r²SCAN run on Ga2Ge3InLa3Y3 (#5), -1.5% equibiaxial strain in (001) finished: N(E) within ~0.4 eV of E_F = 0.657 states/eV per atom, total energy per atom referenced to zero strain = 5.529 meV atom⁻¹, average of the two in-plane principal stresses (tension taken as positive) = -2.343 GPa
TPSS run on GaGeHf4 (#97) finished: N(E) within ~0.4 eV of E_F = 0.767 states/eV per atom